## wolframite-type VInO4 [P2/c], Zr-on-In substitution (Zr(In)), substitution level 1/4
HSE06 results
remark: doubtful
calculated widest gap near the Fermi level: 1.695 eV